CuAlS2 (P63/mmc), -1.2% uniaxial strain along [11-20]
functional: r2SCANh
calculated direct band gap: 2.604 eV
measured: unstrained CuAlS2 (chalcopyrite, I-42d): band gap 3.5 eV

AgGa4AlS8 (No. 111)
functional: SevenNet-l3i5+D3(BJ) (machine-learned potential)
lowest q = 0 optical phonon frequency ν_opt (minus sign if imaginary): 50.62 cm⁻¹

Hf5Pt3 (No. 115), +3% uniaxial strain along [001]
functional: DFT (LDA)
DOS within ~0.2 eV of EF: 0.709 states/eV per atom
strain energy per atom: 14.95 meV atom⁻¹
uniaxial stress σ (positive in tension): 8.703 GPa

Ta4GaSi (I422)
functional: DFT (PBEsol)
incompressibility: 217 GPa